Computed values

revTPSS predicts that Cu2TiAl (space group Fm-3m) has a D_calc of 6.33 g/cc and a total DOS at the Fermi energy of 0.42 per eV per atom.

the Bethe-Salpeter equation for an X-ray absorption spectrum (on r2SCAN's bands) gives beta-Zr2O(PO4)2 a X-ray absorption cross section at the first maximum of the phosphorus K edge from the Bethe–Salpeter equation of 0.28 Mb.